Calculated properties

LiEuTbS3 (space group C2/m)
functional: HSE06
remark: 4f levels left out
calculated Eg: 0.82 eV

AlIrBr6 (space group C2)
functional: r2SCAN+rVV10
calculated Eg: 2.17 eV

ordered In0.5Al0.5Se (space group Cm)
functional: HSE06
calculated Eg: 1.10 eV

Ba2SrCaTe4 (space group P2/m)
functional: HSE06
calculated Eg: 2.23 eV

PdPtS2 (space group Pmna)
functional: r²SCAN
calculated Eg: 0.24 eV

La5Cu2Bi (space group I4/mcm)
functional: r²SCAN
calculated Eg: 0.00 eV

Sr5Sb3 (space group P63/mcm)
functional: HSE06
calculated Eg: 0.00 eV

C15H17ClO (space group P21)
functional: HSE06
calculated Eg: 3.77 eV

NpI2Cl3 (space group Imm2)
functional: r2SCAN+rVV10
calculated Eg: 0.59 eV

C12H12Cu2N8 (space group P2_1/c)
functional: HSE06
calculated Eg: 2.97 eV

RbLiSnSb2 (space group I-4m2)
functional: r2SCAN+rVV10
calculated Eg: 0.00 eV

Li5InCl8 (space group F-43m)
functional: HSE06
calculated Eg: 3.88 eV